Calculated properties

According to B2GP-PLYP-D3(BJ)//ωB97X-D3(BJ), the gas-phase ion-pair formation e⁻ + Pt(MeCp)Me2(NH2) → Pt(MeCp)Me(NH2)⁺ + CH3⁻ + e⁻ (remark: not checked against measurements) has a thermochemical threshold energy at 0 K of 8.01 eV.
At the r²SCAN-D4//ωB97X-D3(BJ) level, the gas-phase ion-pair formation e⁻ + Co(CF3)(CO)3 → Co(CF3)(CO)2⁻ + CO⁺ + e⁻ (remark: not checked against measurements; the double hybrid and the other functionals disagree; a ground state's spin is unsure) shows a thermochemical threshold energy at 0 K of 13.12 eV.
At the r²SCAN-D4//ωB97X-D3(BJ) level, the gas-phase dissociative ionization e⁻ + Hf(OMe)3(OSiMe3) → Hf(OMe)3 + OSiMe3⁺ (rearranged) + 2 e⁻ (remark: not checked against measurements) shows a thermochemical threshold energy at 0 K of 11.88 eV.
According to CCSD(T)//ωB97X-D3(BJ), the gas-phase dissociative electron attachment e⁻ + CuCl(NMe3) → Cu(NMe3) + Cl⁻ (remark: not checked against measurements) has a thermochemical threshold energy at 0 K of 1.58 eV.
At the PBE0-D3(BJ)//ωB97X-D3(BJ) level, the gas-phase dissociative ionization e⁻ + Mg(OH)(dmap) → Mg(dmap)⁺ + OH + 2 e⁻ (dmap: 1-dimethylamino-2-propoxo) (remark: not checked against measurements) shows a thermochemical threshold energy at 0 K of 10.61 eV.
According to B2GP-PLYP-D3(BJ)//ωB97X-D3(BJ), the gas-phase dissociative electron attachment e⁻ + CoCp(PMe3) → CoCp⁻ + PMe3 (remark: not checked against measurements; a structure keeps a stray imaginary mode) has a thermochemical threshold energy at 0 K of 1.37 eV.
According to PBE0-D3(BJ)//ωB97X-D3(BJ), the gas-phase dissociative ionization e⁻ + CoCp(CO)(OH2) → CoCp(OH2)⁺ + CO + 2 e⁻ (remark: not checked against measurements; a ground state's spin is unsure) has a thermochemical threshold energy at 0 K of 7.34 eV.
At the CCSD(T)//ωB97X-D3(BJ) level, the reaction CoF(CO)3(g) + e⁻ → CoF(CO)2⁺(g) + CO(g) + 2e⁻ (remark: not checked against measurements; some of this molecule's thresholds have a large triples correction; a ground state's spin is unsure) shows a thermochemical threshold energy at 0 K of 9.50 eV.
At the ωB97M-V//ωB97X-D3(BJ) level, the gas-phase dissociative electron attachment e⁻ + YCl3(PMe3) → YCl2(PMe3)⁻ (as loosely held pieces) + Cl (remark: not checked against measurements; a ground state's spin is unsure) shows a thermochemical threshold energy at 0 K of 5.04 eV.
According to B2GP-PLYP-D3(BJ)//ωB97X-D3(BJ), the gas-phase dissociative ionization e⁻ + NbF5(NMe3) → NbF5 + NMe3⁺ + 2 e⁻ (remark: not checked against measurements) has a thermochemical threshold energy at 0 K of 9.10 eV.
According to B2GP-PLYP-D3(BJ)//ωB97X-D3(BJ), the gas-phase dissociative ionization e⁻ + Si(NMe2)2(OEt) → Si(NMe2)(OEt) + NMe2⁺ (rearranged) + 2 e⁻ (remark: not checked against measurements) has a thermochemical threshold energy at 0 K of 7.62 eV.
According to CCSD(T)//ωB97X-D3(BJ), the gas-phase dissociative ionization e⁻ + Ir(CO)(PMe3) → Ir(PMe3)⁺ + CO + 2 e⁻ (remark: not checked against measurements) has a thermochemical threshold energy at 0 K of 9.03 eV.